Calculated properties

ZrPtGe [Pnma], (010) surface, 7.9 Å film by rVV10 (remark: doubtful: it includes the strain energy of another functional's geometry) → specific surface energy 2.0 J m-2
tetragonal Sc5Al3 [No. 123], (1 1 0) slab, t_film = 6.6 Å by PET-OMAD-S (machine-learned potential) → specific surface energy 1.2 J m-2
rhombohedral MgYPt4Al2 [No. 166], (11-20) slab, t_film = 10.7 Å by DFT-PBEsol → specific surface energy 1.5 J m-2
tetragonal dicobalt germanide [No. 129], (0 0 1) slab, t_film = 5.8 Å by DFT (r2SCAN) → specific surface energy 1.2 J m-2
Ba2Pt4InSn [P-3m1], (10-10) surface, 8.0 Å film by SevenNet-0 (machine-learned potential) → specific surface energy 0.9 J m-2
tetragonal ZrIr4Sn6 [No. 121], (0 0 1) slab, t_film = 14.4 Å by PET-OMAD-S (machine-learned potential) → specific surface energy 1.2 J m-2
trigonal BaCa2Br6 [No. 162], (11-20) slab, t_film = 7.4 Å by WC (remark: doubtful: it includes the strain energy of another functional's geometry) → specific surface energy 0.2 J m-2
monoclinic FrRbO4 [No. 12], (0 1 0) slab, t_film = 4.3 Å by r²SCAN+D3(BJ)-ATM → specific surface energy 0.3 J m-2
β-zirconium monosilicide, (1 0 0) slab, t_film = 7.5 Å by hybrid DFT (HSE06) (remark: doubtful: it includes the strain energy of another functional's geometry) → specific surface energy 2.5 J m-2
FeIr2 [C2/m], (100) surface, 9.3 Å film by DFT-PBEsol (remark: not the ground state) → specific surface energy 3.2 J m-2
tetragonal Sr2Cu [No. 140], (1 0 1) slab, t_film = 12.9 Å by PET-MAD-S 1.6 (machine-learned potential) → specific surface energy 0.4 J m-2
rhombohedral Ag8Cu [No. 148], (0001) slab, t_film = 13.8 Å by DFT (r2SCAN) → specific surface energy 0.9 J m-2
orthorhombic YAuSi [No. 62], (0 0 1) slab, t_film = 15.4 Å by DFT-PBEsol → specific surface energy 1.7 J m-2
Ba2Pt6AlP [R-3m], (11-20) surface, 6.5 Å film by hybrid DFT (HSE06) (remark: doubtful: it includes the strain energy of another functional's geometry) → specific surface energy 1.1 J m-2
tetragonal TiNb2Ru3 [No. 123], (1 1 0) slab, t_film = 8.6 Å by r²SCAN+SOC (remark: doubtful: it includes the strain energy of another functional's geometry) → specific surface energy 2.4 J m-2
tetragonal CdSn4Te5 [No. 87], (1 0 0) slab, t_film = 14.8 Å by hybrid DFT (HSE06) (remark: doubtful: it includes the strain energy of another functional's geometry) → specific surface energy 0.2 J m-2
rhombohedral CoCu5Sn6 [No. 148], (11-20) slab, t_film = 10.6 Å by hybrid DFT (HSE06) (remark: doubtful: it includes the strain energy of another functional's geometry) → specific surface energy 1.0 J m-2
tetragonal In2AlPAs2 [No. 119], (1 0 0) slab, t_film = 6.2 Å by PET-OMAD-S (machine-learned potential) → specific surface energy 0.7 J m-2
trigonal LaSnSbO6 [No. 149], (11-20) slab, t_film = 8.0 Å by DFT-PBEsol → specific surface energy 1.3 J m-2
tetragonal ordered Hf2Ge0.5Si0.5 [No. 124], (1 0 1) slab, t_film = 10.2 Å by hybrid DFT (HSE06) (remark: doubtful: it includes the strain energy of another functional's geometry) → specific surface energy 2.3 J m-2
orthorhombic Ba4P2O [No. 64], (1 1 0) slab, t_film = 13.0 Å by vdW-DF-C09 (remark: doubtful: it includes the strain energy of another functional's geometry) → specific surface energy 0.9 J m-2
ScAuAg [I4mm], (110) surface, 7.4 Å film by DFT-PBEsol → specific surface energy 1.3 J m-2
trigonal Cs3Cl2Br [No. 164], (11-20) slab, t_film = 12.4 Å by HISS (remark: doubtful: it includes the strain energy of another functional's geometry) → specific surface energy 0.2 J m-2
tetragonal TbPd2Ge2 [No. 139], (1 0 0) slab, t_film = 8.4 Å by DFT-PBEsol → specific surface energy 1.4 J m-2